Task: estimate the DFT-PBEsol result for Sc3BiSbTe (C2).
Answer: density of electronic states g(E) within roughly 0.4 eV on either side of the Fermi level 0.455 states/eV per atom and ΔE_mix vs. C2/c Sc3Sb2Te and C2/c Sc3Bi2Te 0.119 meV per atom

Task: estimate the SCAN+rVV10 result for LaNiSiN (P4/nmm).
Answer: density of electronic states g(E) within roughly 0.4 eV on either side of the Fermi level 0.434 states/eV per atom

Q: What does hybrid DFT (HSE06) give for a neutral nitrogen vacancy (V_N) (site 1 of 4) in Ga2AlN2As (Pm) (24-site supercell)?
A: The density of electronic states g(E) within roughly 0.4 eV on either side of the Fermi level is 0.143 states/eV per atom.

Q: What does DFT-PBEsol give for intermetallic Sr4Ca6PdIr3 (P1)?
A: The density of electronic states g(E) within roughly 0.4 eV on either side of the Fermi level is 0.472 states/eV per atom and the ΔE_mix vs. C2/m Sr2Ca3Ir2 and C2/m Sr2Ca3Pd2 is -8.720 meV per atom.

Task: estimate the DFT-PBEsol result for neutral platinum on the iron site (Pt_Fe) in intermetallic Fe3PtNi4 (R-3m) (32-site supercell).
Answer: density of electronic states g(E) within roughly 0.4 eV on either side of the Fermi level 1.073 states/eV per atom, spin polarization near the Fermi level -48.86 % and largest on-site spin moment 2.667 Bohr magnetons

Q: What does HISS give for a neutral cerium vacancy (V_Ce) (17-fold site) in Ce5Fe2B6 (cerium iron boride) (R-3m) (52-site supercell) (remark: doubtful: this method may have relaxed the cell to another structure than the given one)?
A: The density of electronic states g(E) within roughly 0.4 eV on either side of the Fermi level is 0.447 states/eV per atom.

Q: What does DFT (r2SCAN) give for a neutral Sc vacancy (13-fold site) in MgSc3Au2 (P4/mmm) (54-atom cell)?
A: The density of electronic states g(E) within roughly 0.4 eV on either side of the Fermi level is 0.747 states/eV per atom.

Task: estimate the r2SCAN+rVV10 result for neutral aluminum on the hafnium site (Al_Hf) in intermetallic YHfNi2Al4 (Amm2) (32-site supercell).
Answer: density of electronic states g(E) within roughly 0.4 eV on either side of the Fermi level 0.331 states/eV per atom